Simulation summary

We ran MS0 on SrHfS3 (I4/mcm) and found that its harmonic average of the effective mass of holes over crystal directions is 0.356 m₀.
We ran r2SCAN+D3(BJ) on C2H18HgN2O12S2 (P-1) (at 1 GPa) (remark: doubtful) and found that its harmonic average of the effective mass of holes over crystal directions is 3.449 m₀.
When chalcopyrite silver aluminum telluride (+3% biaxial strain parallel to (100), zero out-of-plane strain) is calculated with r²SCAN, the harmonic average of the effective mass of holes over crystal directions is 0.325 m₀, the strain energy E_s is 16.37 meV/atom and the direction-averaged in-plane stress σ_ip (positive for tension) is 2.670 GPa.
When SrB2PtO6 (#148) is calculated with GGA-PBEsol, the harmonic average of the effective mass of holes over crystal directions is 2.077 m₀, the Voigt–Reuss–Hill shear modulus is 46.47 GPa, the aggregate Young's modulus Y (VRH) is 124.2 GPa, the second-order elastic constant C11 is 243.2 GPa and the second-order elastic constant C12 is 103.1 GPa.
When SrPdSb2O6 (#146) is calculated with rSCAN, the harmonic average of the effective mass of holes over crystal directions is 4.474 m₀.
When Ge2Bi2S2Te3 (#160) ((0001) biaxial strain, ε = +1.6%) is calculated with rev-vdW-DF2, the harmonic average of the effective mass of holes over crystal directions is 0.975 m₀, the strain energy E_s is 3.021 meV/atom and the direction-averaged in-plane stress σ_ip (positive for tension) is 1.031 GPa.
When Pb4MgS5 (I4) is calculated with LAK, the harmonic average of the effective mass of holes over crystal directions is 0.515 m₀.
When NaSrSbCl6 (#149) (fixed NaCaSbCl6 cell) is calculated with HLE17 (remark: doubtful), the harmonic average of the effective mass of holes over crystal directions is 1.715 m₀.
We ran MS-B86bl on MgSnP2O8 (#12) (remark: doubtful) and found that its harmonic average of the effective mass of holes over crystal directions is 2.049 m₀.
We ran LDA on CH7Ga3O (#2) (remark: doubtful) and found that its harmonic average of the effective mass of holes over crystal directions is 0.750 m₀.
We ran r²SCAN on PbAu2SiSe4 (#23) (fixed BaAu2SiSe4 cell) and found that its harmonic average of the effective mass of holes over crystal directions is 0.572 m₀.
When H6VO3F3 (#160) (under an applied pressure of 6 GPa) is calculated with v2-sregTM (remark: doubtful), the harmonic average of the effective mass of holes over crystal directions is 5.491 m₀.
When carbon ditelluride (#136) is calculated with r2SCAN+D3(BJ), the harmonic average of the effective mass of holes over crystal directions is 0.522 m₀.
When C7Br5N (#7) is calculated with LDA (remark: doubtful), the harmonic average of the effective mass of holes over crystal directions is 2.351 m₀.
When Cd2Hg2ZnTe5 (#119) is calculated with mTASK, the harmonic average of the effective mass of holes over crystal directions is 0.185 m₀.
We ran TASK on a sheet of InSiTe3 and found that its harmonic average of the effective mass of holes over crystal directions is 0.376 m₀.
When RbIrS2 (P63/mmc) is calculated with WC, the harmonic average of the effective mass of holes over crystal directions is 0.890 m₀.
We ran HSE06 on Ca2SF2 (#164) (remark: doubtful) and found that its harmonic average of the effective mass of holes over crystal directions is 1.103 m₀.
We ran rVV10 on RnF3 (#14) (remark: doubtful) and found that its harmonic average of the effective mass of holes over crystal directions is 4.612 m₀.
We ran AM05 on B5AlN4P2 (#146) ((0001) biaxial strain, ε = +0.5%) and found that its harmonic average of the effective mass of holes over crystal directions is 0.834 m₀.
When selenium monosulfide (#1) (under an applied pressure of 6 GPa) is calculated with r2SCAN+D4 (remark: doubtful), the harmonic average of the effective mass of holes over crystal directions is 0.302 m₀.
When Cd4Zn4Se7Te (Pmm2) is calculated with GGA-PBEsol, the harmonic average of the effective mass of holes over crystal directions is 0.172 m₀.
When Bi7SbSe12 (#6) is calculated with r2SCAN+rVV10, the harmonic average of the effective mass of holes over crystal directions is 1.326 m₀.
When BeSe (P63/mmc) is calculated with GLLB-SC, the harmonic average of the effective mass of holes over crystal directions is 0.400 m₀.
When MgZn4S4Te (#44) is calculated with r²SCAN, the harmonic average of the effective mass of holes over crystal directions is 0.539 m₀.
When RbFeF6 (#148) is calculated with HSE06, the harmonic average of the effective mass of holes over crystal directions is 4.361 m₀ and the maximum local spin moment is 2.755 μ_B.
We ran r²SCAN on CsRb3P2Br10 (#25) and found that its harmonic average of the effective mass of holes over crystal directions is 1.823 m₀, its Voigt–Reuss–Hill shear modulus is 6.53 GPa, its aggregate Young's modulus Y (VRH) is 16.46 GPa, its ν_H is 0.260 and its longitudinal sound velocity v_l (polycrystalline) is 2.389 km s⁻¹.
We ran GGA-PBEsol on barium zinc tungstate (#225) (remark: doubtful) and found that its harmonic average of the effective mass of holes over crystal directions is 0.819 m₀.
When Rb2HfCl4Br2 (#12) is calculated with HSE06 (remark: doubtful), the harmonic average of the effective mass of holes over crystal directions is 1.693 m₀.
When RbRhS2 (#160) is calculated with BEEF-vdW, the harmonic average of the effective mass of holes over crystal directions is 1.416 m₀, the Voigt–Reuss–Hill shear modulus is 32.60 GPa, the aggregate Young's modulus Y (VRH) is 82.77 GPa, the second-order elastic constant C11 is 118.3 GPa and the second-order elastic constant C12 is 42.90 GPa.
When Rb3NbO4 (#121) ((100) biaxial strain, ε = +4.5%) is calculated with vdW-DF-C09 (remark: doubtful), the harmonic average of the effective mass of holes over crystal directions is 3.572 m₀.
When C16H11IO (P1) (at 2 GPa) is calculated with r2SCAN+D3(BJ), the harmonic average of the effective mass of holes over crystal directions is 1.965 m₀.